{"formula": "SnSi3", "sg": "#115", "xc": "GGA-PBE", "lowest zone-center optical phonon frequency (negative if imaginary) [cm⁻¹]": 97.98}
{"formula": "rutile-type zirconium oxide", "sg": "#136", "xc": "GGA-PBE", "lowest zone-center optical phonon frequency (negative if imaginary) [cm⁻¹]": 116.2, "average electronic part of the relative permittivity": 5.092, "zero-frequency electronic refractive index (directional average)": 2.257, "signed birefringence (nε − nω)": 0.145, "expt.": "ZrO2 (baddeleyite, P21/c): size of the birefringence = 0.07 (greatest minus least index); ZrO2 (phase not stated): refractive index = 2.19; ZrO2 (tetragonal, P42/nmc): electronic permittivity = 4.9 (average over directions)"}
{"formula": "MoWS4", "sg": "#187", "case": "(0001) biaxial strain, ε = -1%", "xc": "PBE+D3(BJ)", "lowest zone-center optical phonon frequency (negative if imaginary) [cm⁻¹]": 33.52}
{"formula": "LuScO3 (lutetium scandium oxide)", "sg": "#160", "case": "+3% [0001] uniaxial strain, lateral dimensions fixed", "xc": "PET-OMat-S (machine-learned potential)", "lowest zone-center optical phonon frequency (negative if imaginary) [cm⁻¹]": 109.4}